Simulation summary

| formula | space group | system | method | remark | result | measured |
|---|---|---|---|---|---|---|
| Zr<sub>4</sub>O | R-3, No. 148 | C atom occupying an O lattice site (site 1 of 2), 1/6 substitution | MACE-MPA-0 (machine-learned potential) | - | substitution energy 4.09 eV | - |
| ScV<sub>3</sub>O<sub>6</sub> | R3, No. 146 | - | r2SCAN | - | heat of formation -2.95 eV atom⁻¹ | - |
| CdHgZnTe<sub>3</sub> | P3m1, No. 156 | (11-20)-oriented surface, 9.0 Å thick | r2SCAN | - | ionization energy 5.40 eV | - |
| Ba<sub>2</sub>OsBiO<sub>6</sub> | R-3, No. 148 | - | HSE06 | not the ground state | unit-cell edge length a 6.024 angstrom; unit-cell parameter c 14.57 angstrom | - |
| CeO | Fm-3m, No. 225 | (001)-oriented surface, 12.3 Å thick | WC | doubtful: it includes the strain energy of another functional's geometry | E<sub>surf</sub> 1.30 J/m^2 | - |
| PdAu<sub>5</sub>Cu<sub>4</sub> | Cmmm, No. 65 | - | HSE06 | - | average volume per atom 15.1 Å³/atom | - |
| rocksalt KBr | Fm-3m, No. 225 | (001)-oriented surface, 13.1 Å thick | WC | - | theoretical energy gap 4.45 eV | bulk KBr (Fm-3m): band gap = 7.6 eV |
| Pb<sub>2</sub>SnSTe<sub>2</sub> | P-3m1, No. 164 | - | r2SCAN | - | unit-cell edge length a 4.453 angstrom; unit-cell parameter c 10.88 angstrom; volumetric mass density 7.290 g/cm^3; mean nearest-neighbour distance 3.100 angstrom; closest atom–atom distance 3.029 angstrom | - |
| NaO3Cl | P213 | (001) surface, 9.9 Å film | HISS | - | ionization energy 8.37 eV | - |
| CrAl | P4/nmm, No. 129 | (001)-oriented surface, 11.6 Å thick | LDA | - | vacuum work function 3.47 eV | - |
| CoSn<sub>4</sub> | Ccce, No. 68 | (010)-oriented surface, 5.7 Å thick | LDA | doubtful | N(E) within ~0.2 eV of E<sub>F</sub> 0.669 states/eV per atom | - |
| PdPtAs<sub>4</sub> | P2<sub>1</sub>/c, No. 14 | - | r2SCAN | - | average volume per atom 18.2 Å³/atom | - |
| WMoSi2 | P4mm | Mn substituting for Mo, 1 in 8 | SG4 | - | N(E) within ~0.4 eV of E<sub>F</sub> 0.352 states/eV per atom | - |
| Zr<sub>2</sub>FeSi<sub>2</sub> | P4/mbm, No. 127 | (100)-oriented surface, 9.2 Å thick | LDA | - | N(E) within ~0.2 eV of E<sub>F</sub> 0.734 states/eV per atom | - |
| AgPbSeF | P4/nmm | (100) surface, 6.1 Å film | PBEsol | - | ionization energy 4.27 eV | - |
| Sc5Al3N8 | Pmmm | C substituting for N (site 5 of 5), 6.25% C | AK13 | - | theoretical largest E<sub>g</sub> near the Fermi energy 0.834 eV; theoretical occupied-unoccupied gap 0.000 eV | - |
| Ag7Cu2 | P-1 | - | HSE06 | - | N(E) within ~0.2 eV of E<sub>F</sub> 0.212 states/eV per atom | - |
| MnFe<sub>3</sub>Ni | I4mm, No. 107 | - | MEAM (force field) | - | average volume per atom 11.8 Å³/atom | - |
| TiMo2 | - | (110) film, about 11 Å thick, with Ta for the outermost Ti | SOGGA | - | vacuum work function 4.65 eV | - |
| Ti3V3Pt2 | R32 | - | r2SCAN | - | transverse elastic wave velocity in the polycrystal 3.276 km/s; Θ<sub>D</sub> (elastic) 443.8 K | - |
| LiSrAs | Pnma | (010) surface, 4.5 Å film | PBEsol | - | electron affinity 2.42 eV | - |
| Ti3Ir2NiIn2Al | Amm2 | (010) surface, 19.0 Å film | r2SCAN | - | E<sub>surf</sub> 1.90 J/m^2 | - |
| Ca2MgPt2 | Immm | (100) surface, 6.4 Å film | HSE06 | - | theoretical energy gap 0.00 eV | - |
| Hf<sub>2</sub>VC<sub>3</sub> | I4/mmm, No. 139 | - | r2SCAN | - | average volume per atom 11.4 Å³/atom | - |
| LaAgCuGe<sub>2</sub> | I-4m2, No. 119 | neutral La interstitial, 25 atoms per supercell, pure elements as reference | HSE06 | doubtful: it includes the strain energy of another functional's geometry | formation enthalpy 4.29 eV | - |
| Ba<sub>2</sub>MgB<sub>2</sub>S<sub>6</sub> | C2/m, No. 12 | neutral B vacancy, simulation box of 33 atoms | AM05 | - | total magnetization of the cell 1 μ_B; largest local magnetic moment (spin contribution) 0.166 μ_B | - |
| AgCd<sub>2</sub>AlO<sub>4</sub> | I-42m, No. 121 | (100)-oriented surface, 10.1 Å thick | HSE12s | - | theoretical lowest direct band-gap energy E<sub>dir</sub> 1.797 eV | - |
| VWGeSi<sub>3</sub> | P4mm, No. 99 | - | PBEsol | - | N(E) within ~0.4 eV of E<sub>F</sub> 0.319 states/eV per atom | - |
| TaW<sub>2</sub>MoSe<sub>8</sub> | Cm, No. 8 | neutral W vacancy (site 2 of 2), simulation box of 24 atoms | r2SCAN+D3(BJ) | - | mean radial shift ⟨Δr⟩ of the defect's first neighbours (negative if inward) 0.046 angstrom; largest atomic shift in the host crystal 0.165 angstrom | - |
| Sc<sub>5</sub>Pd<sub>2</sub>As | Fmmm, No. 69 | neutral Pd on the Sc site (11-fold site), 32 atoms per supercell, pure elements as reference | PET-OMAD-S (machine-learned potential) | - | formation enthalpy 0.19 eV | - |
| BeGeAs<sub>2</sub> | I-42d, No. 122 | (110)-oriented surface, 3.8 Å thick | LDA | - | ionization energy 5.46 eV | - |
| CoPtF<sub>6</sub> | R-3, No. 148 | - | PBEsol | - | theoretical energy gap 0.36 eV | - |